DFT results

Crystal; Symmetry; Case; Method; Formation enthalpy [eV]
YSc5N6; P4/mmm; neutral Sc vacancy (V_Sc) (site 2 of 3), 48-atom cell, from the pure elements; r2SCAN; 10.03